gallium nitride (GaN) [P63mc, #186], interstitial Li at the threading mixed (a+c) dislocation, 1/3⟨11-23⟩ dislocation on (1-100), line parallel to [0001], energetically preferred core among those found, defect–defect distance along the line 10.4 Å by r2SCAN (remark: not checked against measurements) → charge transition level ε(+1/-1) at the dislocation core, relative to the bulk VBM 1.53 eV